First-principles data

We ran r²SCAN+rVV10 on Ba4Bi5As2 (P2/m) and found that its computed band-gap energy (incl. SOC) is 0.00 eV.
We ran r2SCAN meta-GGA on ZnCuY2 (P4/mmm) and found that its B_0 is 69 GPa.
When NiC6N2H4Br2 (Pmc21) is calculated with r²SCAN+rVV10, the a-axis electron effective mass is 2.1 m₀, the effective mass of electrons along the crystallographic c axis is 4.6 m₀ and the electron effective mass along b is 6.6 m₀.
When YCuAl3 (Pnma) is calculated with r2SCAN meta-GGA, the ħω_p (intraband, unscreened) is 3.62 eV, the minimum unscreened ħω_p over polarizations is 2.47 eV, the lowest bulk plasmon energy is 14.93 eV, the solar absorptance α_s (opaque) is 39 %, the light transmittance τ_v of a 10 nm layer is 15 % and the hyperbolic bandwidth is 0.00 eV.
When La2Au3Si (Fmmm) is calculated with r2SCAN meta-GGA, the mean Bader charge on lanthanum atoms is 1.67 e, the mean Bader charge on gold atoms is -1.04 e and the mean Bader charge on silicon atoms is -0.23 e.
We ran r²SCAN+rVV10 on LiLaBi (P63/mmc) and found that its σ_abs/V for a small spherical nanoparticle in water at λ = 400–700 nm is 12 μm²/μm³ and its σ_abs/V for a small spherical nanoparticle in water at λ = 700–1350 nm is 9.0 μm²/μm³.
We ran r²SCAN+rVV10 on Pb2BiInS5 (Cmc21) and found that its mean Bader charge on lead atoms is 1.11 e, its mean Bader charge on bismuth atoms is 1.34 e, its mean Bader charge on indium atoms is 1.30 e and its mean Bader charge on sulfur atoms is -0.97 e.
When CrFeTlS3 (P21/m) is calculated with r2SCAN meta-GGA, the total DOS at the Fermi energy calculated with SOC is 0.13 per eV per atom.
We ran r2SCAN meta-GGA on the 121Sb Mössbauer spectrum of PtSnSb (P2/m) and found that its chemical isomer shift of antimony with respect to InSb is -0.25 mm/s, its nuclear quadrupole coupling constant of antimony is -4.10 mm/s, its main component V_zz of the EFG tensor at Sb is 9.36 ×10²¹ V/m² and its Sb quadrupolar asymmetry parameter η_Q is 0.36.
We ran HSE06 hybrid DFT on C2H8N10O4 (P21/c) and found that its computed direct band gap is 4.85 eV and its computed band-gap energy (incl. SOC) is 4.77 eV.
We ran HSE06 hybrid DFT on BaF3 (R-3m) and found that its largest unsigned sphere-projected magnetic moment among fluorine sites is 0.68 μB.
We ran r2SCAN meta-GGA on AlPt4Eu2Si3 (P-4m2) and found that its Al 3p orbital occupancy per atom is 2.0, its Al 3p-band center vs. E_F (occupied states) is -3.79 eV, its Si 3p orbital occupancy per atom is 2.8 and its Si 3p-band center vs. E_F (occupied states) is -3.96 eV.
When AlBaIO6 (P312) is calculated with r2SCAN meta-GGA, the E_hull is 0.0 meV/atom, the cohesive energy (E_coh) is 4.60 eV per atom, the mass density is 4.96 g/cc and the SOC-corrected formation energy is -1.935 eV per atom.
When calcium triflate (CaC2S2O6F6) (R-3) is calculated with r²SCAN+rVV10, the main component V_zz of the EFG tensor at S is -0.52 ×10²¹ V/m², the S quadrupolar asymmetry parameter η_Q is 0.00, the modulus of the sulfur nuclear quadrupole coupling e²Qq/h is 0.870 MHz, the highest ν_NQR(S) is 0.435 MHz, the main component V_zz of the EFG tensor at O is 12.2 ×10²¹ V/m² and the O quadrupolar asymmetry parameter η_Q is 0.23.
When RuCoAsO6 (P-31c) is calculated with r²SCAN+U, the Néel temperature is 29 K, the magnetic transition temperature from mean-field theory (MFT) is 185 K and the Curie–Weiss temperature is -393 K.
We ran r2SCAN meta-GGA on Al4MnZnSe8 (C2) and found that its m_e* (4° from [101]) is 0.30 m₀, its m_e* (4° from [10−1]) is 0.31 m₀ and its electron effective mass along b is 0.41 m₀.